When MgCd6ZnS8 (space group P-42m) (at 1 GPa) is calculated with hybrid DFT (HSE06), the calculated band-gap energy is 2.57 eV.
When ZrTaSTe3 (space group #156) is calculated with HSE06+D3(BJ), the B0 is 46 GPa.